Calculated properties

β-Ga2O3 (C2/m), V_Ga-H_i complex, Ga site with O coordination number 4 and average bond distance 1.84 Å, supercell moment 1 μB for charge -1, 0 μB for charge -2, metastable atomic arrangement for charge -2
functional: HSE06
(-/2-) thermodynamic transition level above the valence band edge: 2.22 eV
(-/2-) thermodynamic transition level below the conduction band edge: 1.98 eV

ordered Hf0.5Zr0.5O2 (Pc), Mg_Hf-W_Hf complex, ordered alloy, lowest-energy configuration for each charge state
functional: r2SCAN
remark: not checked against measurements
(-/2-) thermodynamic transition level above the valence band edge: 3.17 eV
pressure coefficient of the (-1/-2) transition level relative to the valence band maximum: 15 meV/GPa
linear pressure coefficient of E_CBM − ε(-1/-2): -2 meV/GPa